Simulation summary

Formula	Symmetry	Functional	Remark	Energy of mixing from Sn2Ge2SSe3 and Sn2Ge2TeSe3 in the R3m structure [meV/atom]
ordered Sn₀.₅Ge₀.₅Te₀.₁₂₅S₀.₁₂₅Se₀.₇₅	Pm	WC	doubtful: it includes the strain energy of another functional's geometry	10.89